First-principles data

Crystal  Space group  System  Method  Remark  Result
Ge_db (back-bonded to three O) near the interface of a nitrided GeO2 film on a Ge(001) substrate  -  5.1 Å into the amorphous GeO2 from interface 1  HSE06  one site in one model  net magnetic moment (spin only) in charge state -1 0.00 Bohr magnetons; nearest-neighbor distance of the Ge atom, to O, charge state -1 1.859 Å; intrinsic atomic orbital charge, Ge atom, q = -1 0.80 e
LaCoAl4  Pmma  r2SCAN structure, axes b < c < a  PBEsol  -  areal ballistic conductance for transport normal to the (111) plane 0.127 ×10¹⁵ S/m²
clean W(110) surface  -  reaction [C2H3O2]* + HfCp(OMe)3 → OMe* + [C2H3O2]Hf(C5H5)(OMe)2* (HfCp(OMe)3 = (cyclopentadienyl)trimethoxohafnium) at a full inhibitor layer of acetic acid (bound by AcOH → C2H3O2* + ½ H2; 7.4 per nm²), 1.48 nm² cell  rev-vdW-DF2//r2SCAN+rVV10  not checked against measurements; from a constrained structure, not a true saddle  ΔETS (vs. separated reactants) 4.98 eV; surface reaction barrier starting from the adsorbed state 5.45 eV
near-interface Si dangling bond with three O back-bonds at SiO2/Si-strained Si0.75Ge0.25(110)  -  4.3 Å into the amorphous SiO2 from interface 2, total charge +1, reaction: Si-H + H on an anion → bare Si + H2  HSE06 + transition-state theory with a kT/h prefactor  one path at one site in one model; this method missed its lab check  log10 of the zero-point-energy-corrected forward reaction frequency in Hz (s⁻¹) at 125 °C 2.8; log10 of the zero-point-energy-corrected forward reaction frequency in Hz (s⁻¹) at 400 °C 7.1; log10(k_reverse [s⁻¹]) at 125 °C, incl. ZPE 11.0; log10(k_reverse [s⁻¹]) at 400 °C, incl. ZPE 12.0
clean (001) face of TiSi2 in the C54 structure  -  surface Ti atom (bonded to 7 Si, and to O and C of the adsorbate; 0.1 Å above the adsorbate-free surface's top heavy atom) beside intact adsorbed CoCp(CO)2, coverage 0.64 per nm²  r2SCAN on r2SCAN+rVV10 geometries  the thin slab distorts; the surface is metastable, as it has a lower form; at best metastable, as a reacted form is lower; a bond of the surface opens  Bader charge on Ti in the ground state 1.36 e; final-state Bader charge of Ti, including the core-hole charge 0.96 e
inward diffusion of F at the Al-terminated γ-TiAl(110) surface  -  indices of the four-atom cell, 1.5 F atoms/nm², from its most stable site on the surface to that up to 2.15 Å deep  rev-vdW-DF2  not checked against measurements  overall classical barrier height (ZPE excluded) 2.59 eV; zero-point energy correction to the barrier 0 eV; attempt frequency ν0 (T = 300 °C) 2.3e+12 s⁻¹
bare Ru(0001)  -  reaction C2H5O* + H2 → EtOH + H* at a full inhibitor layer of ethanol (bound by EtOH → C2H5O* + ½ H2; 5.7 per nm²), 1.57 nm² cell  RPBE//r2SCAN+rVV10  r2SCAN+rVV10 missed its lab check on layers' densities and losses; a barrierless path may exist; a higher saddle may lie on the way; includes a rearrangement of the surface; the adsorbed molecule has a nearly broken bond  surface reaction barrier starting from the adsorbed state 0.13 eV
product complex for the gas-phase protonolysis reaction Pt(CH2CHCH2)2 + HCOOH → Pt(CH2CHCH2)(HCOO) + CH3CHCH2  -  singlet  ωB97X-D3(BJ)  -  Pt-C internuclear distance for the bond broken in going from reactants to products 2.18 Å; Mayer bond order of the Pt–C bond broken in the reaction 1.11; H-O internuclear distance for the bond broken in going from reactants to products 4.81 Å; Mayer bond order of the H–O bond broken in the reaction 0.00; d(Pt–O) for the bond formed by the reaction 2.09 Å; Pt-O MBO (bond formed on reaction) 0.56
gas-phase reaction HfCl4 + Si(OH)2(OSiH3)2 → Hf(OSi(OH)(OSiH3)2)Cl3 + HCl  -  second reactant: a molecular model of a geminal silanol; surface modeled: silica  ωB97X-D3(BJ)  -  d(Hf-Cl) for the reacting bond of reactant 1 2.31 Å; Mayer bond order (MBO) of the reactive Hf–Cl bond in the first reactant 1.17; q(Hf) (Hirshfeld, reactant 1) 0.66 e; d(H–O) of the reacting bond in the second reactant 0.96 Å; Mayer bond order of the second reactant's reacting hydrogen–oxygen bond 0.93
bare TiN(100) vs. amorphous Al2O3 (7.2 OH nm⁻²)  -  initial uptake of bis(ethylbenzene)molybdenum after the inhibitor bis(dimethylamino)dimethylsilane (100 Pa; a full layer wherever it stays), precursor at 10 Pa  transition-state theory on r2SCAN+rVV10 (no better than guessing on published processes)  this method missed its lab check on sticking probabilities; first steps on ideal surfaces, not a film's selectivity; one patch of a glass that a learned potential made; the slab has a lower form; this approach missed its lab check on selectivity; uptake on TiN(100) is rough  log10 of the uptake rate on TiN(100) over that on Al2O3 at 150 °C 8.9
aqueous [Au(C6H5N3)(H2O)]⁺  -  linear, singlet, ligand bound by 1 ring N, protonated at ring N; ligand, in any protonation state: benzotriazole  B3LYP-D4/C-PCM with no outer waters  -  highest harmonic frequency 3776 1/cm
ditungsten nitride  I41/amd  H randomly substituted for N, 12.0 per 100 lattice sites, or 36% of the N sites, atoms at rest, averaged over directions  LDA + Kubo-Greenwood on PBEsol geometries  not checked against measurements  residual resistivity ρ0 77.8 μΩ-cm; ρ_res/c (c = defect concentration) 6.5 μΩ cm per % of sites